DFT results

β-Si3N4(0001) with 6.0 OH and 6.0 NH per nm², surface N atom (bonded to 2 Si, and to F of the adsorbate; accepting an H bond from O; 1.4 Å below the adsorbate-free surface's top heavy atom) beside reacted F2 (split into HF (with H from the slab, with no bond to the surface) and F (on N)), coverage 0.67 per nm² by HSE06 ΔSCF on r2SCAN+rVV10 geometries (remark: its lab check passed, but had no case like this; the surface is metastable, as it has a lower form; other products may be lower; less sure, as electrons probably drifted into a level that the hole pulls down) -> N 1s core-electron binding energy (CEBE) from the adsorbate-free substrate's vacuum level on a scale anchored to one measured line 405.58 eV, N 1s CLS relative to the substrate component 2.68 eV